Simulation summary

## HNEtMe adsorbed on bare Cu(111), non-dissociative adsorption, θ = 1.14 nm⁻²
vdW-DF2 results
shortest N_ads–Cu_surf bond distance: 2.30 Å